First-principles data

Ca2AgAu4Ge3 in P-4m2, No. 115 by r2SCAN meta-GGA → orbital-resolved DOS at EF for Ca 3d (eV⁻¹ per Ca atom) 0.29, orbital-resolved DOS at EF for Ag 4d (eV⁻¹ per Ag atom) 0.064, orbital-resolved DOS at EF for Au 5d (eV⁻¹ per Au atom) 0.11, orbital-resolved DOS at EF for Ge 4s (eV⁻¹ per Ge atom) 0.044, orbital-resolved DOS at EF for Ge 4p (eV⁻¹ per Ge atom) 0.55
ErPt3 in Pm-3m, No. 221 by r2SCAN meta-GGA → orbital-resolved DOS at EF for Er 5d (eV⁻¹ per Er atom) 0.24, orbital-resolved DOS at EF for Pt 5d (eV⁻¹ per Pt atom) 0.76
Ta6Zn7 in R-3m, No. 166 by r2SCAN meta-GGA → orbital-resolved DOS at EF for Ta 5d (eV⁻¹ per Ta atom) 0.56, orbital-resolved DOS at EF for Zn 3d (eV⁻¹ per Zn atom) 0.016
LaY2Sn in P4/mmm, No. 123 by r2SCAN meta-GGA → orbital-resolved DOS at EF for La 5d (eV⁻¹ per La atom) 1.26, orbital-resolved DOS at EF for La 4f (eV⁻¹ per La atom) 0.11, orbital-resolved DOS at EF for Y 4d (eV⁻¹ per Y atom) 0.90, orbital-resolved DOS at EF for Sn 5s (eV⁻¹ per Sn atom) 0.010, orbital-resolved DOS at EF for Sn 5p (eV⁻¹ per Sn atom) 0.22
Hf5Sn3 in P63/mcm, No. 193 by r2SCAN meta-GGA → orbital-resolved DOS at EF for Hf 5d (eV⁻¹ per Hf atom) 0.63, orbital-resolved DOS at EF for Sn 5s (eV⁻¹ per Sn atom) 0.007, orbital-resolved DOS at EF for Sn 5p (eV⁻¹ per Sn atom) 0.077
ZrAuZn in P-6m2, No. 187 by r2SCAN meta-GGA → orbital-resolved DOS at EF for Zr 4d (eV⁻¹ per Zr atom) 1.01, orbital-resolved DOS at EF for Au 5d (eV⁻¹ per Au atom) 0.091, orbital-resolved DOS at EF for Zn 3d (eV⁻¹ per Zn atom) 0.011
YMgPd2 in Fm-3m, No. 225 by r2SCAN meta-GGA → orbital-resolved DOS at EF for Y 4d (eV⁻¹ per Y atom) 0.82, orbital-resolved DOS at EF for Pd 4d (eV⁻¹ per Pd atom) 0.17
Mn2Co2NiRhAl2 in P-4m2 by r2SCAN meta-GGA → orbital-resolved DOS at EF for Mn 3d (eV⁻¹ per Mn atom) 0.35, orbital-resolved DOS at EF for Co 3d (eV⁻¹ per Co atom) 0.30, orbital-resolved DOS at EF for Ni 3d (eV⁻¹ per Ni atom) 0.13, orbital-resolved DOS at EF for Rh 4d (eV⁻¹ per Rh atom) 0.33, orbital-resolved DOS at EF for Al 3p (eV⁻¹ per Al atom) 0.17
MgCoNiSn in F-43m, No. 216 by r2SCAN meta-GGA → orbital-resolved DOS at EF for Co 3d (eV⁻¹ per Co atom) 0.36, orbital-resolved DOS at EF for Ni 3d (eV⁻¹ per Ni atom) 0.22, orbital-resolved DOS at EF for Sn 5s (eV⁻¹ per Sn atom) 0.030, orbital-resolved DOS at EF for Sn 5p (eV⁻¹ per Sn atom) 0.28
Sc6Rh2Pd in Fmmm, No. 69 by r2SCAN meta-GGA → orbital-resolved DOS at EF for Sc 3d (eV⁻¹ per Sc atom) 0.54, orbital-resolved DOS at EF for Rh 4d (eV⁻¹ per Rh atom) 0.29, orbital-resolved DOS at EF for Pd 4d (eV⁻¹ per Pd atom) 0.17
ZrZn2In in P4/mmm, No. 123 by r2SCAN meta-GGA → orbital-resolved DOS at EF for Zr 4d (eV⁻¹ per Zr atom) 0.92, orbital-resolved DOS at EF for Zn 3d (eV⁻¹ per Zn atom) 0.010, orbital-resolved DOS at EF for In 5s (eV⁻¹ per In atom) 0.006, orbital-resolved DOS at EF for In 5p (eV⁻¹ per In atom) 0.17
Sr2PdRhN2 in Pmmm, No. 47 by r2SCAN meta-GGA → orbital-resolved DOS at EF for Sr 4d (eV⁻¹ per Sr atom) 0.15, orbital-resolved DOS at EF for Pd 4d (eV⁻¹ per Pd atom) 0.49, orbital-resolved DOS at EF for Rh 4d (eV⁻¹ per Rh atom) 0.48, orbital-resolved DOS at EF for N 2p (eV⁻¹ per N atom) 0.39
Sc5AuIn4 in P4/mmm by r2SCAN meta-GGA → orbital-resolved DOS at EF for Sc 3d (eV⁻¹ per Sc atom) 0.97, orbital-resolved DOS at EF for Au 5d (eV⁻¹ per Au atom) 0.10, orbital-resolved DOS at EF for In 5s (eV⁻¹ per In atom) 0.022, orbital-resolved DOS at EF for In 5p (eV⁻¹ per In atom) 0.21
Y2SnN in P63/mmc, No. 194 by r2SCAN meta-GGA → orbital-resolved DOS at EF for Y 4d (eV⁻¹ per Y atom) 0.45, orbital-resolved DOS at EF for Sn 5s (eV⁻¹ per Sn atom) 0.015, orbital-resolved DOS at EF for Sn 5p (eV⁻¹ per Sn atom) 0.17, orbital-resolved DOS at EF for N 2p (eV⁻¹ per N atom) 0.026
ScIrGa in Pnma, No. 62 by r2SCAN meta-GGA → orbital-resolved DOS at EF for Sc 3d (eV⁻¹ per Sc atom) 0.56, orbital-resolved DOS at EF for Ir 5d (eV⁻¹ per Ir atom) 0.34, orbital-resolved DOS at EF for Ga 4s (eV⁻¹ per Ga atom) 0.037, orbital-resolved DOS at EF for Ga 4p (eV⁻¹ per Ga atom) 0.44
Sc3MnZn2 in P4/mmm, No. 123 by r2SCAN meta-GGA → orbital-resolved DOS at EF for Sc 3d (eV⁻¹ per Sc atom) 1.21, orbital-resolved DOS at EF for Mn 3d (eV⁻¹ per Mn atom) 1.07, orbital-resolved DOS at EF for Zn 3d (eV⁻¹ per Zn atom) 0.020